Simulation summary

formula; system; theory; remark; O–Ga bond length [Å]; O–In bond length [Å]; O–Zn bond length [Å]
pristine am-InGaZnO₄ surface; "surface O atom (bonded to Ga, In and Zn; 2.5 Å below the adsorbate-free surface's top heavy atom) beside reacted ZnMe2 (split into CH3Zn (on O) and CH3 (on In)), coverage 0.86 per nm²"; r2SCAN+rVV10; "one small patch, and a learned potential made the glass; other products may be lower"; 1.89; 2.04; 2.09